Simulation summary

Formula	Space group	Theory	Result
EuF$_6$Fr$_2$Tl	Fm$\bar{3}$m, no. 225	r2SCAN	mean Bader charge (Fr) 0.93 e; mean Bader charge (Tl) 0.88 e; mean Bader charge (Eu) 2.23 e; mean Bader charge (F) -0.83 e
MgNi$_6$Si$_6$	P6/mmm, no. 191	r2SCAN	mean Bader charge (Mg) 1.67 e; mean Bader charge (Ni) -0.42 e; mean Bader charge (Si) 0.14 e